According to DD-RSH-CAM, RbBeP (P63/mmc) has a theoretical minimum direct band gap of 1.874 eV.
According to HSE, Tl2Cu2HfSe4 (C2/m) has a theoretical minimum direct band gap of 0.993 eV.
According to r²SCAN, ScCrO4 (I41/amd) (input cell in Fddd, No. 70) has a mean density of states in a window of roughly ±0.4 eV centred on EF of 0.323 states/eV per atom, a degree of spin polarisation around EF of 99.81 %, a maximum spin magnetic moment on a single atom of 1.025 Bohr magnetons and a ΔE (vs. I41/amd phase) of 0.000 meV atom⁻¹.
At the DFT-LDA level, VSnPt2S8 (P3m1) (remark: doubtful: it includes the strain energy of another functional's geometry) shows an enthalpy of formation of -0.66 eV per atom.
According to r²SCAN, BaCoO2 (P4/nmm) (remark: not the ground state) has a power reflection coefficient at 589 nm of 9.863 %, an index of refraction at 589 nm of 1.909, an absorption index k at 589 nm of 0.100, an index of refraction at 193 nm of 2.084 and an absorption index k at 193 nm of 0.874.
At the GGA-PBEsol level, Nb3VO10 (P1) ((001) biaxial strain, ε∥ = +1.6%, ε⊥ = 0) shows a strain-induced change in total energy of 4.352 meV atom⁻¹ and a mean in-plane stress σ∥ (positive = tensile) of 3.976 GPa.
According to r2SCAN+D3(BJ), C20H10N4S2 (P-1) has a longest H–neighbour distance in the first coordination sphere of 1.082 angstrom.
According to rVV10, C2As2F12N2Te4 (P21/c) (at 1 GPa) has a theoretical minimum direct band gap of 1.330 eV.